[DFT (r2SCAN)] m-zirconia, substitutional vanadium on the Zr site, defect charge of +1: net Bader charge of one zirconium atom located 3.8 Å from the centre of the defect = 2.67 e, net Bader charge of one zirconium atom located 3.9 Å from the centre of the defect = 2.66 e, net Bader charge of one oxygen atom located 4.2 Å from the centre of the defect = -1.35 e